DFT results

| Formula | Symmetry | Method | Formation energy [eV atom⁻¹] |
|---|---|---|---|
| CsKCdS2 | P3m1 | MS2 | -0.87 |